DFT results

Experiment gives MgAg (Pm-3m) a bulk modulus of 64.8 GPa (beta', single crystal, 350 K, from single-crystal elastic constants). r2SCAN meta-GGA predicts that B2 MgAg has a bulk modulus K of 71 GPa.
r2SCAN meta-GGA predicts that Ni3(PO4)(P2O7) (P2_1/c) has a bulk modulus K of 70 GPa.